the gas-phase dissociative ionization e⁻ + SnH3(NCO) → SnH2(NCO) + H⁺ + 2 e⁻
functional: B2GP-PLYP-D3(BJ)//ωB97X-D3(BJ)
remark: not checked against measurements
thermochemical threshold energy at 0 K: 16.66 eV

gas-phase ion-pair dissociation e⁻ + SiClBr → SiCl⁺ + Br⁻ + e⁻
functional: B2GP-PLYP-D3(BJ)//ωB97X-D3(BJ)
remark: not checked against measurements
thermochemical threshold energy at 0 K: 7.74 eV